{"formula": "Ta3Ru3Ge2Si", "sg": "P-6, hexagonal", "xc": "MACE-MPA-0 (machine-learned potential)", "Voigt–Reuss–Hill shear modulus [GPa]": 68.90, "modulus of elasticity (Hill average) [GPa]": 187.7, "elastic stiffness c11 [GPa]": 319.7, "elastic stiffness c12 [GPa]": 196.8, "elastic stiffness c13 [GPa]": 190.5, "elastic stiffness c33 [GPa]": 261.1}
{"formula": "PtCuAl", "sg": "P3m1", "xc": "PBEsol", "electronic DOS in a window of about ±0.2 eV centered on the Fermi energy [states/eV per atom]": 0.454, "avg. Fermi velocity vF [10⁵ m/s]": 6.851, "Voigt–Reuss–Hill shear modulus [GPa]": 59.66, "modulus of elasticity (Hill average) [GPa]": 160.3, "elastic stiffness c11 [GPa]": 239.1, "elastic stiffness c12 [GPa]": 127.1}